Simulation summary

crystal  space group  system  method  mean electron effective mass [m_e]
SnSiO4  No. 109  uniaxial [001] strain of +0.5%  PBE+D3(BJ)  0.26